Q: What does r²SCAN give for the (001) surface of Ta2TiC3 (Immm) (14.0 Å film)?
A: The mean distance to the nearest neighbour is 2.165 Å, the distance between the film's outermost nuclei is 12.49 Å and the shortest distance between two atoms is 2.081 Å.